DFT results

Within DFT (PBEsol), the band of the bend of OH bonded to Hf (mixed with the torsion of OH bonded to Si; one mode per cell) at the reacting site after the step O-HfCl2(OH)* + H2O → O-HfCl(OH)2* + HCl (earlier: HfCl4 binds at O-H and loses Cl as HCl, then H2O replaces the grafted group's Cl with OH, releasing HCl) on α-cristobalite SiO2(101) surface with 4.9 single silanol groups per nm² (1.6 nm² cell) (remark: not checked against measurements; the product may have lower forms; less sure, as it couples to atoms that were held; rough, from few k-points) is found to have a per-cell infrared absorption intensity summed over x and y in the surface plane of 220 km/mol.